DFT results

B2 CoFe (space group Pm-3m), biaxial ε∥ = +1.5%, (110) plane by HSEsol → DOS near EF (about ±0.2 eV) 0.155 states/eV per atom, degree of spin polarisation around EF 51.00 %, maximum local spin moment 3.294 μ_B [measured: unstrained CoFe (Pm-3m): ordered moment 2.9 μB (for Fe, ordered alloy, neutron diffraction and magnetometer)]